According to transition-state theory on optB88-vdW//r2SCAN+rVV10, (1-ethyl-1,4-cyclohexadiene)(ethylbenzene)ruthenium adsorbed on a full inhibitor layer of acetic acid (bound by AcOH + OH* → C2H3O2* + H2O; 0.7 per nm²) on methylated amorphous SiO2 with 2.8 Si-CH3/nm² and 1.4 OH/nm² (model of SiOCH) (1.45 nm² supercell) (remark: not checked against measurements; crowded by its periodic images; one patch of a glass that a learned potential made; the slab may have a lower form; with estimated vibrations) has an Arrhenius activation energy of molecular desorption at 250 °C of 0.97 eV, a log10 of the first-order rate constant for molecular desorption in s⁻¹ at 150 °C of 7.5, a log10 of the first-order rate constant for molecular desorption in s⁻¹ at 250 °C of 9.8 and a log10 of the first-order rate constant for molecular desorption in s⁻¹ at 350 °C of 11.2.
According to transition-state theory on HSE06-D3(BJ)//r2SCAN+rVV10, bis(ethylcyclopentadienyl)ruthenium adsorbed on a full inhibitor layer of acetic acid (bound by AcOH + NH2* → C2H3O2* + NH3; 4.3 per nm²) on a-Si3N4 with 4.3 NH2/nm² and 4.3 NH/nm² (1.16 nm² supercell) (remark: not checked against measurements; one patch of a glass that a learned potential made; the slab has a lower form; with estimated vibrations) has an Arrhenius activation energy of molecular desorption at 250 °C of 0.69 eV, a log10 of the first-order rate constant for molecular desorption in s⁻¹ at 150 °C of 9.9, a log10 of the first-order rate constant for molecular desorption in s⁻¹ at 250 °C of 11.6 and a log10 of the first-order rate constant for molecular desorption in s⁻¹ at 350 °C of 12.6.
At the transition-state theory on r2SCAN+rVV10 level, tetrakis(tert-butoxo)hafnium adsorbed on a full inhibitor layer of 3-hexyne (bound by hexyne → C6H9* + ½ H2; 3.4 per nm²), less one molecule per cell, on bare W(110) slab (1.48 nm² supercell) (remark: not checked against measurements; with estimated vibrations) shows an Arrhenius activation energy of molecular desorption at 250 °C of 0.96 eV, a log10 A (s⁻¹), molecular desorption, 250 °C of 20.8, a log10 of the first-order rate constant for molecular desorption in s⁻¹ at 150 °C of 9.4, a log10 of the first-order rate constant for molecular desorption in s⁻¹ at 250 °C of 11.6 and a log10 of the first-order rate constant for molecular desorption in s⁻¹ at 350 °C of 13.1.
At the transition-state theory on HSE06-D3(BJ)//r2SCAN+rVV10 level, (tert-butyl)(dimethylamino)dimethylsilane adsorbed on amorphous HfO2 with 6.7 OH/nm² (1.19 nm² supercell) (remark: not checked against measurements; one patch of a glass that a learned potential made) shows an Arrhenius activation energy of molecular desorption at 250 °C of 1.22 eV, a log10 of the first-order rate constant for molecular desorption in s⁻¹ at 150 °C of 4.8, a log10 of the first-order rate constant for molecular desorption in s⁻¹ at 250 °C of 7.6, a log10 of the first-order rate constant for molecular desorption in s⁻¹ at 350 °C of 9.5 and a log10 of the first-order rate constant for molecular desorption in s⁻¹ at 450 °C of 10.8.
According to transition-state theory on rev-vdW-DF2//r2SCAN+rVV10, bis(cyclopentadienyl)ruthenium adsorbed on a full inhibitor layer of 3-hexyne (bound by hexyne → C6H9* + ½ H2; 3.2 per nm²) on bare Ru(0001) (1.57 nm² cell) (remark: not checked against measurements; with estimated vibrations) has an Arrhenius activation energy of molecular desorption at 250 °C of 0.46 eV, a log10 of the first-order rate constant for molecular desorption in s⁻¹ at 150 °C of 10.8, a log10 of the first-order rate constant for molecular desorption in s⁻¹ at 250 °C of 11.9 and a log10 of the first-order rate constant for molecular desorption in s⁻¹ at 350 °C of 12.6.
According to transition-state theory on HSE06-D3(BJ)//r2SCAN+rVV10, Mo(CO)6 adsorbed on a full inhibitor layer of (dimethylamino)trimethylsilane (bound by SiMe3(NMe2) + H* → SiC3H9* + C2H7N; 2.7 per nm²) on amorphous Al2O3 with 7.2 OH per nm² (1.11 nm² cell) (remark: not checked against measurements; one patch of a glass that a learned potential made; the slab has a lower form; with estimated vibrations) has an Arrhenius activation energy of molecular desorption at 250 °C of 0.60 eV, a log10 of the first-order rate constant for molecular desorption in s⁻¹ at 150 °C of 9.3, a log10 of the first-order rate constant for molecular desorption in s⁻¹ at 250 °C of 10.7 and a log10 of the first-order rate constant for molecular desorption in s⁻¹ at 350 °C of 11.6.